SnGe₂Si₆C (Cm) by r²SCAN → average nearest-neighbor distance for germanium atoms 2.013 angstrom, average nearest-neighbor distance for tin atoms 2.271 angstrom
Ge₃Si₆C (Cm) by r²SCAN → average nearest-neighbor distance for germanium atoms 2.067 angstrom